[DFT (PBE)] Ag3Pd (Pm-3m, cubic): transverse speed of sound in a polycrystal = 1.800 km/s, elastic Debye temperature = 233.5 K
[PET-MAD-S 1.6 (machine-learned potential)] CsKMg2F6 (Fm-3m, cubic): transverse speed of sound in a polycrystal = 3.424 km/s, elastic Debye temperature = 470.5 K
[EAM (force field)] CoCu3 (Pm-3m, cubic): transverse speed of sound in a polycrystal = 2.503 km/s, elastic Debye temperature = 367.9 K
[DFT (PBEsol)] MgCdHgTe3 (Imm2, orthorhombic): transverse speed of sound in a polycrystal = 1.499 km/s, elastic Debye temperature = 154.8 K
[MACE-MPA-0 (machine-learned potential)] Mg3CdCu8 (P-4m2, tetragonal): transverse speed of sound in a polycrystal = 2.449 km/s, elastic Debye temperature = 333.1 K
[PET-OMat-S (machine-learned potential)] In4AlPAs4 (Imm2): transverse speed of sound in a polycrystal = 2.418 km/s, elastic Debye temperature = 265.2 K
[DFT (PBE)] W2CrReO12 (I4/mmm, tetragonal): transverse speed of sound in a polycrystal = 4.421 km/s, elastic Debye temperature = 618.5 K
[MACE-MPA-0 (machine-learned potential)] SrCaPt6O8 (Pm-3): transverse speed of sound in a polycrystal = 2.256 km/s, elastic Debye temperature = 323.9 K
[SevenNet-l3i5 (machine-learned potential)] InGa3N4 (P-43m, cubic): transverse speed of sound in a polycrystal = 3.523 km/s, elastic Debye temperature = 500.9 K
[MACE-MPA-0 (machine-learned potential)] ScInO3 (Pna21): transverse speed of sound in a polycrystal = 3.614 km/s, elastic Debye temperature = 522.4 K
[PET-OMat-S (machine-learned potential)] Pt9GaSn2 (P-3m1, trigonal): transverse speed of sound in a polycrystal = 1.785 km/s, elastic Debye temperature = 236.5 K
[MACE-MPA-0 (machine-learned potential)] Ga4Al2P3Sb3 (Cm): transverse speed of sound in a polycrystal = 2.759 km/s, elastic Debye temperature = 312.9 K
[SevenNet-l3i5 (machine-learned potential)] Ga4AlIn3Sb8 (R3m, rhombohedral): transverse speed of sound in a polycrystal = 1.723 km/s, elastic Debye temperature = 179.7 K
[DFT (PBEsol)] Th2AsP (P4/mmm, tetragonal): transverse speed of sound in a polycrystal = 2.155 km/s, elastic Debye temperature = 254.2 K
[MACE-MPA-0 (machine-learned potential)] Mg3Cd3SeS5 (P31m, trigonal): transverse speed of sound in a polycrystal = 2.025 km/s, elastic Debye temperature = 231.1 K
[DFT (r2SCAN)] Hf2CN (P4/mmm): transverse speed of sound in a polycrystal = 3.920 km/s, elastic Debye temperature = 561.9 K
[DFT (PBEsol)] CsRbSnCl6 (F-43m, cubic): transverse speed of sound in a polycrystal = 1.370 km/s, elastic Debye temperature = 146.4 K
[MACE-MPA-0 (machine-learned potential)] Pt2Al3Ga (Pn-3m, cubic): transverse speed of sound in a polycrystal = 1.892 km/s, elastic Debye temperature = 244.5 K
[PET-OMAD-S+D3(BJ) (machine-learned potential)] Cu4Br3Cl (P-43m, cubic): transverse speed of sound in a polycrystal = 1.330 km/s, elastic Debye temperature = 165.2 K
[SevenNet-0 (machine-learned potential)] BaGa3Sn2 (P-3m1, trigonal): transverse speed of sound in a polycrystal = 0.836 km/s, elastic Debye temperature = 94.55 K
[MACE-MPA-0 (machine-learned potential)] Sn2SiGeS4Se4 (C2): transverse speed of sound in a polycrystal = 1.661 km/s, elastic Debye temperature = 179.2 K
[PET-OMat-S (machine-learned potential)] Cs2SnBrCl5 (I4mm, tetragonal): transverse speed of sound in a polycrystal = 1.131 km/s, elastic Debye temperature = 114.0 K
[rigid-ion Morse (force field)] Ba6SiGeO10 (I-42m, tetragonal): transverse speed of sound in a polycrystal = 2.478 km/s, elastic Debye temperature = 316.8 K
[MACE-MPA-0+D3(BJ) (machine-learned potential)] CdMgZn2O4 (Amm2, orthorhombic): transverse speed of sound in a polycrystal = 2.172 km/s, elastic Debye temperature = 305.6 K
[PET-OMat-S (machine-learned potential)] Ta5NbB4 (P4/m, tetragonal): transverse speed of sound in a polycrystal = 3.494 km/s, elastic Debye temperature = 493.5 K
[GFN1-xTB (tight binding)] HfZrTi6N8 (Amm2, orthorhombic): transverse speed of sound in a polycrystal = 3.906 km/s, elastic Debye temperature = 614.8 K
[PET-OMAD-S (machine-learned potential)] Mg3ZnSe4 (P-43m, cubic): transverse speed of sound in a polycrystal = 2.040 km/s, elastic Debye temperature = 233.2 K
[MACE-MPA-0 (machine-learned potential)] VW2Si3Ge3 (Cm, monoclinic): transverse speed of sound in a polycrystal = 3.849 km/s, elastic Debye temperature = 522.6 K
[PET-OMat-S (machine-learned potential)] Sn2Si5C (P-42m, tetragonal): transverse speed of sound in a polycrystal = 2.840 km/s, elastic Debye temperature = 346.1 K
[PET-OMat-S (machine-learned potential)] Ta2NbCr3N6 (P31m, trigonal): transverse speed of sound in a polycrystal = 2.254 km/s, elastic Debye temperature = 331.8 K
[DFT (PBEsol)] Ba2Cl3F (Pmc21, orthorhombic): transverse speed of sound in a polycrystal = 1.566 km/s, elastic Debye temperature = 179.0 K
[DFT (PBE)] Na2LiGa3S3Se3 (P31m, trigonal): transverse speed of sound in a polycrystal = 2.253 km/s, elastic Debye temperature = 275.5 K